Calculated properties

According to r²SCAN with spin–orbit coupling, K2CeI4Cl2 (C2/m) has a valence spin splitting of 0.00 meV, a valence spin splitting coefficient α of 0.00 eV Å, a conduction spin splitting of 0.00 meV and a conduction spin splitting coefficient α of 0.00 eV Å.

According to r²SCAN with spin–orbit coupling, Pt4BaP6 (C2/c) has a valence spin splitting of 0.00 meV, a valence spin splitting coefficient α of 0.00 eV Å, a conduction spin splitting of 0.00 meV and a conduction spin splitting coefficient α of 0.00 eV Å.

At the r²SCAN with spin–orbit coupling level, HgCuSCl (Pbam) shows a valence spin splitting of 0.00 meV, a valence spin splitting coefficient α of 0.00 eV Å, a conduction spin splitting of 0.00 meV and a conduction spin splitting coefficient α of 0.00 eV Å.

At the r²SCAN with spin–orbit coupling level, HgSrKSb (F-43m) shows a valence spin splitting of 0.00 meV, a conduction spin splitting of 0.00 meV and a conduction spin splitting coefficient α of 0.28 eV Å.

According to r²SCAN with spin–orbit coupling, ZrSr2F8 (C2/m) has a valence spin splitting of 0.00 meV, a valence spin splitting coefficient α of 0.00 eV Å, a conduction spin splitting of 0.00 meV and a conduction spin splitting coefficient α of 0.00 eV Å.

At the r²SCAN with spin–orbit coupling level, ZrSrSi2O7 (P2_1/c) shows a valence spin splitting of 0.00 meV, a valence spin splitting coefficient α of 0.00 eV Å, a conduction spin splitting of 0.00 meV and a conduction spin splitting coefficient α of 0.00 eV Å.

According to r²SCAN with spin–orbit coupling, Ag4I2BrCl (I-42m) has a valence spin splitting of 220 meV and a conduction spin splitting of 0.00 meV.

According to r²SCAN with spin–orbit coupling, YBa2TlO5 (Cmc2_1) has a valence spin splitting of 0.00 meV, a conduction spin splitting of 0.00 meV and a conduction spin splitting coefficient α of 0.08 eV Å.

According to r²SCAN with spin–orbit coupling, CdGeN2 (I-42d) has a valence spin splitting of 0.00 meV and a conduction spin splitting of 0.00 meV.

According to r²SCAN with spin–orbit coupling, PaMgSbO6 (P-31c) has a valence spin splitting of 0.00 meV, a valence spin splitting coefficient α of 0.00 eV Å, a conduction spin splitting of 0.00 meV and a conduction spin splitting coefficient α of 0.00 eV Å.

According to r²SCAN with spin–orbit coupling, Rb2Pt(H2O2)(CN)4 (C2/c) has a valence spin splitting of 0.00 meV, a valence spin splitting coefficient α of 0.00 eV Å, a conduction spin splitting of 0.00 meV and a conduction spin splitting coefficient α of 0.00 eV Å.

According to r²SCAN with spin–orbit coupling, PaLiCs2Se4 (P2/m) has a valence spin splitting of 0.00 meV, a valence spin splitting coefficient α of 0.00 eV Å, a conduction spin splitting of 0.00 meV and a conduction spin splitting coefficient α of 0.00 eV Å.

At the r²SCAN with spin–orbit coupling level, C15H22N2 (P2_1) shows a valence spin splitting of 0.00 meV and a conduction spin splitting of 0.00 meV.

At the r²SCAN with spin–orbit coupling level, C22H20B2F8N4 (P-1) shows a valence spin splitting of 0.00 meV, a valence spin splitting coefficient α of 0.00 eV Å, a conduction spin splitting of 0.00 meV and a conduction spin splitting coefficient α of 0.00 eV Å.

According to r²SCAN with spin–orbit coupling, Ga2LiKFr4F12 (R-3m) has a valence spin splitting of 0.00 meV, a valence spin splitting coefficient α of 0.00 eV Å, a conduction spin splitting of 0.00 meV and a conduction spin splitting coefficient α of 0.00 eV Å.

According to r²SCAN with spin–orbit coupling, Zn3AsI2Cl (Pm) has a valence spin splitting of 0.00 meV, a conduction spin splitting of 0.00 meV and a conduction spin splitting coefficient α of 0.08 eV Å.

According to r²SCAN with spin–orbit coupling, Pb2TlCsBr6 (R3) has a valence spin splitting of 30 meV, a valence spin splitting coefficient α of 0.56 eV Å, a conduction spin splitting of 130 meV and a conduction spin splitting coefficient α of 1.4 eV Å.

At the r²SCAN with spin–orbit coupling level, Zr3Ag2OF12 (R-3m) shows a valence spin splitting of 0.00 meV, a valence spin splitting coefficient α of 0.00 eV Å, a conduction spin splitting of 0.00 meV and a conduction spin splitting coefficient α of 0.00 eV Å.

At the r²SCAN with spin–orbit coupling level, MgCu2F8 (P2_1/c) shows a valence spin splitting of 0.00 meV, a valence spin splitting coefficient α of 0.00 eV Å, a conduction spin splitting of 0.00 meV and a conduction spin splitting coefficient α of 0.00 eV Å.

According to r²SCAN with spin–orbit coupling, Fr4AtBr3 (Cmmm) has a valence spin splitting of 0.00 meV, a valence spin splitting coefficient α of 0.00 eV Å, a conduction spin splitting of 0.00 meV and a conduction spin splitting coefficient α of 0.00 eV Å.

According to r²SCAN with spin–orbit coupling, GaFrO2 (Ima2) has a valence spin splitting of 1 meV, a valence spin splitting coefficient α of 0.08 eV Å and a conduction spin splitting of 0.00 meV.

According to r²SCAN with spin–orbit coupling, C18H14N4 (P-1) has a valence spin splitting of 0.00 meV, a valence spin splitting coefficient α of 0.00 eV Å, a conduction spin splitting of 0.00 meV and a conduction spin splitting coefficient α of 0.00 eV Å.

According to r²SCAN with spin–orbit coupling, K2N2O5 (P1) has a valence spin splitting of 1 meV and a conduction spin splitting of 1 meV.

At the r²SCAN with spin–orbit coupling level, GaAs3O9 (Cc) shows a valence spin splitting of 0.00 meV and a conduction spin splitting of 0.00 meV.

At the r²SCAN with spin–orbit coupling level, Na3SbSe3 (P2_13) shows a valence spin splitting of 45 meV and a conduction spin splitting of 36 meV.

At the r²SCAN with spin–orbit coupling level, BaZrS3 (C2/m) shows a valence spin splitting of 0.00 meV, a valence spin splitting coefficient α of 0.00 eV Å, a conduction spin splitting of 0.00 meV and a conduction spin splitting coefficient α of 0.00 eV Å.

At the r²SCAN with spin–orbit coupling level, Y6Sr2RaO12 (P-6) shows a valence spin splitting of 0.00 meV and a conduction spin splitting of 0.00 meV.

According to r²SCAN with spin–orbit coupling, Nb2HgRa3O9 (P-3m1) has a valence spin splitting of 0.00 meV, a valence spin splitting coefficient α of 0.00 eV Å, a conduction spin splitting of 0.00 meV and a conduction spin splitting coefficient α of 0.00 eV Å.

At the r²SCAN with spin–orbit coupling level, Al12SrO19 (P6_3mc) shows a valence spin splitting of 0.00 meV and a conduction spin splitting of 0.00 meV.

At the r²SCAN with spin–orbit coupling level, NaSbO3 (Fd-3m) shows a valence spin splitting of 0.00 meV, a valence spin splitting coefficient α of 0.00 eV Å, a conduction spin splitting of 0.00 meV and a conduction spin splitting coefficient α of 0.00 eV Å.

At the r²SCAN with spin–orbit coupling level, palmierite-type Sr3P2O8 shows a valence spin splitting of 0.00 meV, a valence spin splitting coefficient α of 0.00 eV Å, a conduction spin splitting of 0.00 meV and a conduction spin splitting coefficient α of 0.00 eV Å.

According to r²SCAN with spin–orbit coupling, CsS3 (P-1) has a valence spin splitting of 0.00 meV, a valence spin splitting coefficient α of 0.00 eV Å, a conduction spin splitting of 0.00 meV and a conduction spin splitting coefficient α of 0.00 eV Å.